Calculated properties

LuLaO<sub>2</sub> in R-3m, #166 by PBEsol => formation energy from the elements -2.97 eV/atom
Ga3AsSb2 in P3m1 by r2SCAN+D3(BJ) => near-Fermi-level density of states (DOS, window half-width ≈ 0.2 eV) 0.019 states/eV per atom
LaMgNi2Ga2 in P-3m1, at 3 GPa by PET-OMat-S (machine-learned potential) => lowest zone-center optical phonon frequency (negative if imaginary) 83.82 cm-1
TiTaMg<sub>2</sub> in P4/mmm, #123, at the lattice parameters of TiTaIn<sub>2</sub> by PBEsol+DMFT => maximum dynamically screened moment of a d shell in the paramagnetic state 0.877 Bohr magnetons, largest instantaneous d-shell moment m<sub>inst</sub> 1.910 Bohr magnetons, quasiparticle mass enhancement 1/Z 1.715
TiSiO<sub>4</sub> in P6<sub>3</sub>mc, #186 by PBEsol+U => calculated E<sub>gap</sub> 4.15 eV
LuScO<sub>4</sub> in Cm, #8 by PBEsol+U => calculated minimum direct energy gap 3.493 eV
La2NiPd in P4/mmm by PET-OMat-S (machine-learned potential) => bulk modulus 64 GPa
IrCuZnSn in I-4m2, #119 by LDA => formation energy from the elements -0.08 eV/atom
Li<sub>2</sub>TlBiBr<sub>6</sub> in R-3, #148 by optB88-vdW => orientationally averaged effective hole mass (harmonic average) 0.742 mₑ
Ba<sub>2</sub>Sr<sub>2</sub>Ti<sub>2</sub>Te<sub>7</sub>Se in P1, #1, 6 GPa by r2SCANh => calculated minimum direct energy gap 1.206 eV
YCu<sub>2</sub>Al<sub>3</sub> in P6/mmm, #191 by PET-OMat-S (machine-learned potential) => C<sub>44</sub> 74.27 GPa, Voigt-Reuss-Hill Poisson ratio ν<sub>VRH</sub> 0.223, longitudinal wave velocity of the polycrystalline aggregate 6.050 km/s, polycrystalline shear wave velocity 3.610 km/s, Debye temperature from elastic constants 464.8 K
LuKO2 in R-3m by MACE-MPA-0 (machine-learned potential) => formation energy from the elements -2.72 eV/atom
anatase TiO2 in I41/amd, +1.5% uniaxial strain along [110] by PBEsol => E<sub>strained</sub> − E<sub>unstrained</sub> 1.330 meV/atom, uniaxial stress (tension positive) 2.566 GPa
CuSiAsSe in R3m by HSE06 (remark: doubtful) => calculated E<sub>gap</sub> 0.24 eV
LaNiIn<sub>3</sub> in I-4m2, #119 by PBEsol => average volume per atom 23.0 Å3/atom
SiNbC<sub>2</sub> in I4<sub>1</sub>/amd, #141 by PBEsol => lowest zone-center optical phonon frequency (negative if imaginary) -165.9 cm-1